Compound; Space group; Theory; net spin moment [Bohr magnetons per atom]
AgPS; Pnma, orthorhombic; r2SCAN+U; 0.00